| Compound | Case | Functional | H-N distance at the transition state (a bond that the reaction forms) [Å] | Si-O distance at the transition state (a bond that the reaction forms) [Å] | O-H distance at the transition state (a bond that the reaction breaks) [Å] | Si-N distance at the transition state (a bond that the reaction breaks) [Å] |
|---|---|---|---|---|---|---|
| α-cristobalite SiO2(101) with a single-silanol surface concentration of 4.9 × 10¹⁴ cm⁻² | reaction O-H* + SiH3(NEt2) → O-SiH3* + HNEt2 (first ligand exchange), 1.63 nm² cell | r²SCAN+rVV10 | 1.04 | 2.62 | 1.78 | 1.84 |